DFT results

Compound & Case & Theory & Remark & Result \\
\hline
p(2×2) asymmetric-dimer reconstruction of clean Si(100) & C atom (in C2H6Ga; bonded to 3 H and Ga; one of 2 alike) of reacted GaMe3 (split into C2H6Ga (on Si) and CH3 (on Si)), θ = 0.85 nm⁻² & r2SCAN ΔSCF on r2SCAN+rVV10 geometries & its lab check passed, but had no case like this; other products may be lower & C 1s core-level binding energy (CLBE, from the surface's pre-adsorption vacuum level, aligned to one measured peak) 288.87 eV \\
pristine ruthenium (0001) substrate & C atom (in C4H11OSi; bonded to 3 H and C) of reacted SiMe3(OEt) (split into C4H11OSi (on Ru) and CH3 (on Ru)), θ = 0.99 nm⁻² & r2SCAN ΔSCF on r2SCAN+rVV10 geometries & its lab check passed, but had no case like this; other products may be lower; the hole is probably overscreened in this small cell; a charge-transfer final state, so the main line may lie higher & carbon 1s electron binding energy below the Fermi level after calibration against a single experimental peak 284.88 eV \\
a-SiO₂ (4.1 F/nm²) & C atom (bonded to H and 2 N) of intact adsorbed imidazole, θ = 0.69 nm⁻² & HSE06 ΔSCF on r2SCAN+rVV10 geometries & its lab check passed, but had no case like this; one small patch, and a learned potential made the glass; the surface is metastable, as it has a lower form & C 1s core-level binding energy (CLBE, from the surface's pre-adsorption vacuum level, aligned to one measured peak) 293.48 eV \\
pristine molybdenum (110) substrate & C atom (bonded to 3 H and C) of intact adsorbed butanal, θ = 0.89 nm⁻² & RPBE ΔSCF on r2SCAN+rVV10 geometries & its lab check passed, but had no case like this; the hole is probably overscreened in this small cell & carbon 1s electron binding energy below the Fermi level after calibration against a single experimental peak 285.15 eV \\
pristine cobalt (0001) substrate & C atom (in C8H10O2Ru; bonded to 3 H and C; one of 2 alike) of the adsorbed product of the step Ru(dmbd)(CO)3 → Ru(dmbd)(CO)2* + CO* (dmbd = 2,3-dimethylbutadiene), θ = 1.19 nm⁻² & RPBE ΔSCF on r2SCAN+rVV10 geometries & its lab check passed, but had no case like this; the product may have lower forms & carbon 1s electron binding energy below the Fermi level after calibration against a single experimental peak 284.49 eV \\
clean (0001)-oriented α-Al₂O₃ surface & C atom (bonded to N and 3 C; C-N 1.50 Å, C-C 1.52 to 1.53 Å) of intact adsorbed W(NtBu)2(NMe2)2, θ = 0.73 nm⁻² & PBEsol ΔSCF on r2SCAN+rVV10 geometries & its lab check passed, but had no case like this & C 1s core-level binding energy (CLBE, from the surface's pre-adsorption vacuum level, aligned to one measured peak) 291.37 eV \\
bare, unpassivated (-111) surface of the monoclinic polymorph of HfO₂ & C atom (bonded to 2 H, N and C; one of 3 alike) of intact adsorbed Hf(NEtMe)4, θ = 0.76 nm⁻² & PBEsol ΔSCF on r2SCAN+rVV10 geometries & its lab check passed, but had no case like this & C 1s core-level binding energy (CLBE, from the surface's pre-adsorption vacuum level, aligned to one measured peak) 290.54 eV \\
pristine InP (110) facet & C atom (bonded to 3 H and C) of intact adsorbed EtSH, θ = 0.68 nm⁻² & PBEsol ΔSCF on r2SCAN+rVV10 geometries & its lab check passed, but had no case like this & C 1s core-level binding energy (CLBE, from the surface's pre-adsorption vacuum level, aligned to one measured peak) 290.23 eV \\
hydroxylated monoclinic ZrO2(-111), with 4.5 bridging OH per nm² & C atom (in C6H13S; bonded to 2 H, C and S) of reacted HexSH (split into C6H13S (on Zr) and H (on O)), coverage 0.75 per nm² & HSE06 ΔSCF on r2SCAN+rVV10 geometries & its lab check passed, but had no case like this; other products may be lower & C 1s core-level binding energy (CLBE, from the surface's pre-adsorption vacuum level, aligned to one measured peak) 289.41 eV \\